optB86b-vdW gives YHfCoNi (Pmc2_1) a DOS near E_F (about ±0.2 eV) of 0.779 states/eV per atom.
GGA-PBEsol gives the RuGe2 (111) surface (Fm-3m) (10.2 Å film) a DOS near E_F (about ±0.2 eV) of 0.646 states/eV per atom.
GGA-PBEsol gives the (110) surface of V2W3 (C2/m) (4.1 Å film) a DOS near E_F (about ±0.2 eV) of 1.149 states/eV per atom.
DFT-LDA gives NiAs-type IrSn a DOS near E_F (about ±0.2 eV) of 0.390 states/eV per atom and an avg. Fermi velocity v_F of 7.788 10⁵ m/s.
GGA-PBE gives ZrPtSb2Br2 (Pm) a DOS near E_F (about ±0.2 eV) of 0.419 states/eV per atom.
r²SCAN gives the CuAl2-type Zr2Ni (101) surface (6.1 Å film) a DOS near E_F (about ±0.2 eV) of 1.107 states/eV per atom.
GGA-PBEsol predicts that WRuO4 (Cmmm) has a DOS near E_F (about ±0.2 eV) of 0.468 states/eV per atom.
PBE+SOC gives a (001)-oriented film of titanium disilicide (about 8 Å thick) a DOS near E_F (about ±0.2 eV) of 0.775 states/eV per atom.